Formula; Space group; Case; Method; Remark; Area-normalized axial ballistic conductance of the wire at room temperature [×10¹⁵ S/m²]
TaN; Fm-3m; isolated [110] wire in vacuum, 0.42 nm in diameter,, 4 atoms per unit cell, composition Ta2N2, competing magnetic state with local moments up to 0.23 μ_B summing to 0.47 μ_B; PBEsol on rescaled r2SCAN geometries; "not checked against measurements; another spin state competes"; 1.82